Computed values

Mo3Al (Pm-3n), Cr3Si-type structure, in tension along [110], other stresses relaxed by r²SCAN -> transverse strain (along [001], at 1% tensile strain) -0.2 %, transverse strain (along [001], at 2.5% tensile strain) -0.4 %, transverse strain (along [001], at 5% tensile strain) -0.8 %, transverse strain (along [001], at 7.5% tensile strain) -1.2 %, transverse strain (along [001], at 10% tensile strain) -1.6 %, transverse strain (along [001], at 12.5% tensile strain) -2.0 %
distorted cubic TaN(100) without adsorbates, Si atom (in I2Si; bonded to 2 I, and to Ta of the surface) of reacted SiI4 (split into I2Si (on Ta) and 2 × I (on Ta)), 0.65 nm⁻² coverage by RPBE ΔSCF on r²SCAN+rVV10 geometries (remark: its lab check passed, but had no case like this; the thin slab distorts; the surface is metastable, as it has a lower form; the slab is probably too thin, so it may be 0.4 eV off; other products may be lower) -> core-level Si 2p3/2 binding energy (from the Fermi level, calibrated to one measured line) 99.68 eV